Simulation summary

β-silicon nitride, Rh at an interstitial site, charge 0, spin 1/2, about C1 symmetry, nucleus: Si with 4 N at 1.73 to 1.75 Å, 3.18 Å from the atom with the most spin by HSE => spin density integrated over the atom's Voronoi cell 0.000 electrons
HfZrO4 (Pc), Al on Zr's site next to C on O's site, polar orthorhombic phase, Hf and Zr in alternate (001) planes, charge 0, spin 1/2, on the O site with 1 Hf and 2 Zr at a mean 2.11 Å, about C1 symmetry, nucleus: Hf with 7 O at 2.09 to 2.24 Å, 3.11 Å from the atom with the most spin by PBEsol on HSE06 geometries => spin density integrated over the atom's Voronoi cell 0.010 electrons